[mBEEF] Zr4Te3Se in Pm: enthalpy of formation = -1.03 eV/atom
[optB88-vdW] WRu4Al3 in I4/mmm, No. 139, Al(W)^0 center, periodic cell with 32 atoms: density of states within about 0.4 eV of the Fermi energy = 0.480 states/eV per atom
[r2SCAN+rVV10] Sc2InN3 in Pmmm, Zn substituting for In, 1 in 4: substitution energy E_sub = 1.17 eV
[MS0] Ru3PtPd2Si3 in Pm, No. 6, Va(Pt)^0 center, periodic cell with 36 atoms: density of states within about 0.4 eV of the Fermi energy = 0.642 states/eV per atom